DFT results

cubic double perovskite Sr2GaSbO6; DFT-r2SCAN; B/G 1.64; longitudinal elastic wave velocity (v_l) 7.03 km/s; transverse sound velocity 4.08 km/s; average acoustic velocity 4.52 km/s; characteristic Debye temperature Θ 585 K; amorphous limit of the lattice thermal conductivity 1.6 W/mK
C22H16AgN2O8S8 (P-1, no. 2); r²SCAN+rVV10; electron occupation of the 4d subshell per silver atom 9.7; E_F-referenced center of mass of the occupied Ag 4d partial DOS -4.58 eV; electron occupation of the 2p subshell per carbon atom 2.4; E_F-referenced center of mass of the occupied C 2p partial DOS -6.79 eV; electron occupation of the 2p subshell per oxygen atom 4.0; E_F-referenced center of mass of the occupied O 2p partial DOS -6.47 eV
NaV2O4 (Pmc21); r²SCAN+U; electron occupation of the 3d subshell per vanadium atom 3.0; DOS-weighted average of E − E_VBM over occupied V 3d states -3.31 eV; electron occupation of the 2p subshell per oxygen atom 5.0; DOS-weighted average of E − E_VBM over occupied O 2p states -4.50 eV
Ac(SeO4)Cl (C2/m); DFT-r2SCAN; m*_DOS (electrons) 0.86 mₑ; effective density of states in the conduction band at 300 K 2e+19 cm⁻³; CB1–CB2 separation 0.66 eV; effective hole mass 2.2 mₑ; density of states effective mass of holes 10 mₑ; effective density of states in the valence band at 300 K 8.1e+20 cm⁻³
BaPt2Si4 (I4/mmm, no. 139); DFT-r2SCAN; average Bader volume of Ba 26.6 Å3; average Bader volume of Pt 28.6 Å3; average Bader volume of Si 16.4 Å3
HgCd4Se5 (P3m1); r²SCAN+rVV10; average electron effective mass 0.08 mₑ
LaMgGe (P4/nmm, no. 129); DFT-r2SCAN; ε″ (interband, 0.5 eV) 14; ε″ (interband, 0.75 eV) 13; ε″ (interband, 1 eV) 14; ε″ (interband, 1.25 eV) 14; ε″ (interband, 1.5 eV) 14; ε″ (interband, 2 eV) 24
ScGa2AlO6 (C2/c, no. 15); DFT-r2SCAN; splitting of the top two valence bands 0.39 eV
Rb3PaU2Te6 (C2/m, no. 12); DFT-HSE06; calculated VBM–CBM gap 0.00 eV
RbNa2AcBr6 (R3, no. 146); r²SCAN + spin-orbit coupling; energy separation of the spin-split valence bands 1 meV; spin-splitting energy ΔE (CB) 0.00 meV; conduction-band spin-splitting coefficient α 0.10 eV Å
Ca2NiCu3 (P63/mmc, no. 194); DFT-r2SCAN; formation energy from the elements -0.08 eV per atom
SrPdCuAl (R3m); DFT-r2SCAN (remark: metallic, and in good metals electrons carry most of the heat); B/G 2.33; longitudinal elastic wave velocity (v_l) 4.22 km/s; transverse sound velocity 2.21 km/s; average acoustic velocity 2.47 km/s; characteristic Debye temperature Θ 263 K; amorphous limit of the lattice thermal conductivity 0.61 W/mK
pyroxene CaMnGe2O6; r²SCAN+U shifted to the HSE06 gap; refractive index n (λ → ∞) 1.82; electronic dielectric constant 3.31; refractive index at 589 nm 1.85; long-wavelength birefringence 0.056; Δn(589 nm) 0.060; Abbe's number 35
MgMnV5O12 (P1); r²SCAN+U shifted to the HSE06 gap; index of refraction at 45° to the a-axis for a wavelength of 589 nm 2.24; index of refraction at 47° to the a-axis for a wavelength of 589 nm 2.66; index of refraction at 38° to the b-axis for a wavelength of 589 nm 2.96
YWO4 (Cmmm, no. 65); r²SCAN+U; m*_DOS (electrons) 3.1 mₑ; effective density of states in the conduction band at 300 K 1.3e+20 cm⁻³; separation between the lowest conduction band and the next one of the same spin 0.00 eV; effective hole mass 1.4 mₑ; density of states effective mass of holes 8.3 mₑ; effective density of states in the valence band at 300 K 5.9e+20 cm⁻³
Sc2IrGe2 (C2/m); DFT-r2SCAN; real part of the dielectric constant at a wavelength of 633 nm 8.7; dielectric loss factor ε″ at 633 nm wavelength 18